Within SevenNet-0 (machine-learned potential), LaY₄Au in P4/mmm is found to have a shear modulus (Hill average) of 7.97 GPa, a Young's modulus (Hill average) of 22.59 GPa, an elastic constant C11 of 61.57 GPa, an elastic constant C12 of 43.58 GPa, an elastic constant C13 of 37.33 GPa and an elastic constant C33 of 54.35 GPa. ZrVMo in Imma was studied in DFT-r2SCAN, where its density equals 7.604 g/cm³, its mean distance to the nearest neighbour equals 2.775 Å, its lattice constant a equals 5.221 Å, its lattice constant b equals 5.358 Å, its lattice constant c equals 7.435 Å and its mean distance from the Mo site to its 12 nearest neighbours equals 2.868 Å. LaAs₂O₄Br in P4/mmm was studied in vdW-DF-cx (remark: without LO-TO splitting), where its highest zone-center phonon frequency equals 524 cm-1. Within vdW-DF2, Ca₂SF₂ in P-3m1 (+3% shear strain between [0001] and [1-100]) is found to have an energy relative to the unstrained cell of 2.336 meV/atom and a shear stress of 1.360 GPa.